Simulation summary

Al₃AuCa₃Si₂ (space group P6̄2m, hexagonal); r²SCAN; Vzz at the Au nucleus: 1.49 ×10²¹ V/m²; Au quadrupolar asymmetry parameter ηQ: 0.00
UPb₃Li₂Se₆ (space group C2/m, monoclinic); r²SCAN+rVV10 shifted to the HSE06 gap; theoretical energy difference ΔE (absorption onset minus band gap): 0.10 eV; direct contribution to the absorption coefficient at 589 nm: 3.5 per μm; ideal PCE at 0.5 μm absorber thickness (direct transitions only): 16.4 %
Y3TaO7 (space group C2221), N on O's site, site 4b at 0 0.43 0.25, in the growth that favours it most; r²SCAN with HSE06 band edges; ΔHf (EF = E_VBM + Eg/2): 0.83 eV
IrBa₃LiO₆ (space group C2/c, monoclinic), 193Ir Mössbauer spectrum; r²SCAN; Ir quadrupole splitting: 3.06 mm/s; Vzz at the Ir nucleus: 19.7 ×10²¹ V/m²; Ir quadrupolar asymmetry parameter ηQ: 0.19
SrNiIrO6 (space group P312); r²SCAN+U; Vzz at the Ir nucleus: 10.2 ×10²¹ V/m²; Ir quadrupolar asymmetry parameter ηQ: 0.06; magnitude of CQ(Ir): 202 MHz; maximum iridium nuclear quadrupole resonance (NQR) frequency: 101 MHz
alpha-TiNBr (space group Pmmn, orthorhombic), Nb dopant on a Ti site, chemical potential limit: equilibrium with host decomposition phases; r²SCAN+rVV10 with HSE06 band edges (remark: further charges may be stable); formation energy E_f of the defect with charge +1 for a Fermi level at the top of the valence band: -1.43 eV; formation energy E_f of the defect with charge 0 for a Fermi level at the top of the valence band: 0.16 eV
Pt₃BaSi (space group P4mm, tetragonal); r²SCAN; spectral extent of optical hyperbolicity: 0.00 eV
ZrOS (space group P213), Nb on Zr's site; r²SCAN with HSE06 band edges; (+/0) donor level above the valence band: 2.32 eV; (+/0) donor level below the conduction band: 1.22 eV
monolayer GeS on Cr(110); r²SCAN+rVV10 (remark: the sheet didn't stay whole); out-of-plane spacing between the 2D layer and the electrode: 1.806 angstrom
Zr3MnFe8 (space group R3m); r²SCAN + spin-orbit coupling; magnetocrystalline anisotropy K: -0.11 MJ/m³
PtNi₃ (space group Cmcm, orthorhombic); r²SCAN + spin-orbit coupling; magnetocrystalline anisotropy K: 1.29 MJ/m³; E_MCA: 0.13 meV per magnetic atom; magnetic anisotropy field HK: 4.9 T; hardness parameter κ: 1.91; theoretical maximum energy product: 89 kJ/m³
ScGdBr₆ (space group C2, monoclinic); r²SCAN+rVV10; rms displacement u_rms of Gd along [100] at T = 298 K: 0.134 angstrom; RMS atomic displacement (Gd, b axis, 298 K): 0.131 angstrom; u_rms of Gd along c at 298 K: 0.170 angstrom; rms displacement u_rms of Sc along [100] at T = 298 K: 0.135 angstrom; RMS atomic displacement (Sc, b axis, 298 K): 0.133 angstrom; u_rms of Sc along c at 298 K: 0.143 angstrom
Mg6Ir2Pd (space group P-3m1), neutral Ir vacancy, Ir-rich; r²SCAN (remark: ends as Pd on Ir's site beside a vacancy of Pd); change in total magnetic moment: 0.0 Bohr magnetons
ScLaS₃ (space group Pnma, orthorhombic); r²SCAN + spin-orbit coupling; Seebeck coefficient at zero doping and T = 900 K: 323 μV K⁻¹
AgAlSe₂O₈ (space group C2/m, monoclinic); GW (G0W0@r²SCAN); theoretical direct band gap: 5.62 eV; theoretical Eg^SOC: 5.34 eV; theoretical minimum vertical band gap in the presence of SOC: 5.52 eV
IrSc₂Ge (space group P2₁/m, monoclinic); r²SCAN; Vzz at the Ir nucleus: 34.8 ×10²¹ V/m²; Ir quadrupolar asymmetry parameter ηQ: 0.29; magnitude of CQ(Ir): 687 MHz; maximum iridium nuclear quadrupole resonance (NQR) frequency: 348 MHz
2H-GaAgO₂ (space group P6₃/mmc, hexagonal); r²SCAN + spin-orbit coupling (remark: The undoped crystal's own electrons and holes change the coefficient by 10 μV/K or more up to 10¹⁸ per cm³ at 900 K, and the second set's often at heavier doping and lower temperature too. Those values hang on the gap, and on giving electrons and holes the same relaxation time. r2SCAN usually makes a gap too narrow. HSE06 gives these bands a gap of 2.05 eV); undoped electrical conductivity over relaxation time along the a axis at 600 K: 0.00021 ×10¹⁸ per Ω m s; ratio of c-axis electrical conductivity to relaxation time at 600 K without doping: 0.00037 ×10¹⁸ per Ω m s
Ba(AsF6)F (space group P-1), La on Ba's site, in the growth that favours it most; r²SCAN with HSE06 band edges; formation energy E_f of the defect with charge +1 for a Fermi level at the top of the valence band: -2.68 eV; formation energy E_f of the defect with charge -1 for a Fermi level at the top of the valence band: 5.93 eV
Ir₈Rh₂Mn (space group C2/m, monoclinic); r²SCAN + spin-orbit coupling; orbital moment μL of Rh for b-axis magnetisation: 0.004 Bohr magnetons; Mn orbital moment for magnetization along [0.22 0 1]: 0.086 Bohr magnetons; Rh orbital moment for magnetization along [0.22 0 1]: -0.003 Bohr magnetons
HfCu₂Te₃ (space group C2/m, monoclinic); r²SCAN + spin-orbit coupling (remark: The undoped crystal's own electrons and holes change the coefficient by 10 μV/K or more up to 10¹⁹ per cm³ at 300 K, up to 10¹⁹ at 600 K and up to 10²⁰ at 900 K, and the second set's often at heavier doping and lower temperature too. Those values, of which some even have their sign reversed, hang on the gap, and on giving electrons and holes the same relaxation time. r2SCAN usually makes a gap too narrow. HSE06 gives these bands a gap of 0.41 eV); Seebeck coefficient at zero doping and T = 900 K: -7 μV K⁻¹
Bi₄GeSe₇ (space group P3̄m1, trigonal), positive charge carriers (holes); r²SCAN + spin-orbit coupling (remark: The undoped crystal's own electrons and holes change the coefficient by 10 μV/K or more up to 10¹⁸ per cm³ at 300 K, up to 10¹⁹ at 600 K and up to 10²⁰ at 900 K, and the second set's often at heavier doping and lower temperature too. Those values, of which some even have their sign reversed, hang on the gap, and on giving electrons and holes the same relaxation time. r2SCAN usually makes a gap too narrow. HSE06 gives these bands a gap of 0.23 eV); peak relaxation-time-normalized power factor at 300 K: 17 ×10¹⁰ W/(m K² s); peak relaxation-time-normalized power factor at 600 K: 31 ×10¹⁰ W/(m K² s); peak relaxation-time-normalized power factor at 900 K: 37 ×10¹⁰ W/(m K² s)
IrCdBiO₆ (space group P3̄1c, trigonal); r²SCAN; Vzz at the Ir nucleus: 4.47 ×10²¹ V/m²; Ir quadrupolar asymmetry parameter ηQ: 0.00; magnitude of CQ(Ir): 88.1 MHz; maximum iridium nuclear quadrupole resonance (NQR) frequency: 44.1 MHz
Zn₃MnSc₂ (space group P6₃/mmc, hexagonal); r²SCAN + spin-orbit coupling; orbital moment μL of Mn for spins parallel to the c axis: 0.010 Bohr magnetons; Mn orbital magnetic moment (spin quantization axis along a): 0.007 Bohr magnetons
Ru₂MgY₂ (space group Immm, orthorhombic); r²SCAN; antiferromagnetic-to-paramagnetic transition temperature: 86 K